First-principles data

Q: What does r²SCAN+rVV10 give for tetragonal BeAg2SiTe4 in I-4?
A: The calculated VBM–CBM gap is 1.2 eV.

Q: What does the study of doping limits (r²SCAN, against HSE06's band edges) give for thulium oxysulfide (Tm$_2$O$_2$S) in No. 164?
A: The n-type Fermi-level pinning position below the conduction band edge is -0.50 eV and the p-type dopability limit above the valence band edge is -0.01 eV.

Task: estimate the RPBE result for an α-diplatinum silicide(0 0 1) slab.
Answer: work function 4.9 eV
In experiments on Pt2Si (I4/mmm), the work function is 5.6 eV.

Q: What does r²SCAN+rVV10 give for a BiSb$_7$Te$_{12}$(0 0 1) slab in No. 12?
A: The ionization energy (IE) calculated with a semilocal XC functional is 4.76 eV and the electron affinity (semilocal DFT) is 4.39 eV.

Task: estimate the r²SCAN result for the (10-2) surface of Ti11O18 in P1.
Answer: ΔE$_{ads}$(CO) at the r²SCAN level -1.025 eV

Task: estimate the GGA-PBEsol result for a Ru$_8$La$_3$B$_6$(1 1 1) slab in No. 69.
Answer: work function 3.4 eV

Task: estimate the r²SCAN result for B20 PtAl in P213.
Answer: net spin moment 0.0 μB per atom

Q: What does r²SCAN, from the Fermi surface give for Co4Al3Si in P4/mmm?
A: The mean free-carrier plasma frequency ω$_{pl}$ is 4.47 eV.